Crystal	Space group	System	Functional	Remark	Result
MgV2O2F8	C2/m	atomically thin sheet, 2 monolayers	rVV10	-	cleavage energy 0.18 J/m2
LaNi2Ga	P6_3/mmc	(10-10) facet, 3.6 Å thick film	PBEsol	-	surface energy 1.63 J/m2
Ca3YHf2As6	C2/m	(010) facet, 5.9 Å thick film	HSEsol	doubtful: it includes the strain energy of another functional's geometry	surface energy 1.37 J/m2
Ca2SiS4	Fddd	-	HSE03	-	computed band gap 3.51 eV
ordered TiGe0.5Si1.5	Pmm2	(110) facet, 6.7 Å thick film	optPBE-vdW	doubtful: it includes the strain energy of another functional's geometry	surface energy 1.41 J/m2
HfNiP	Pnma	point defect Ni_P[0], vs. pure elements, 24 atoms/cell	r²SCAN+rVV10	-	defect formation energy 1.94 eV
CrPd4	I4/m	(001) surface, 7.7 Å film	HSE06	not the ground state; doubtful: it includes the strain energy of another functional's geometry	surface energy 1.40 J/m2
orthorhombic SrCuO2	-	-	PBEsol+DMFT	-	largest lasting moment of a d shell in the paramagnet 0.795 μB; largest instantaneous moment of a d shell 0.922 μB
CoPt4Cu5	P-1	(100) facet, 8.5 Å thick film	MACE-MPA-0 (machine-learned potential)	-	surface energy 1.62 J/m2
Y3ScIr4	P4/mmm	point defect O_i[0], supercell size: 32 atoms	HSE12s	-	density of states within about 0.4 eV of the Fermi level 0.282 states/eV per atom
ordered LiBa0.5Ca0.5P	C2/m	-	SevenNet-0 (machine-learned potential)	-	shear modulus (Hill average) 22.03 GPa; Young's modulus (Hill average) 57.37 GPa; elastic constant C11 88.20 GPa; elastic constant C12 31.19 GPa; elastic constant C13 34.36 GPa; elastic constant C33 63.14 GPa
SnPt23Al8	P4/mmm	-	r2SCAN	-	lattice constant a 7.839 Å; lattice constant c 7.751 Å
NiCuAl	I4mm	-	PBEsol	-	density of states within about 0.2 eV of the Fermi level 0.439 states/eV per atom; mean Fermi velocity 6.686 10⁵ m/s; elastic constant C11 170.9 GPa; elastic constant C12 172.1 GPa; elastic constant C13 146.7 GPa; elastic constant C33 206.2 GPa
Ge2C	I4_1/amd	(110) facet, 11.0 Å thick film	PBEsol	-	work function 5.07 eV
Fe3Ni	R-3m	(0001) surface, 5.7 Å film	HISS	doubtful	work function 3.94 eV
V4Cr3	Cm	(010) facet, 5.8 Å thick film	HSE06	-	computed band gap 0.00 eV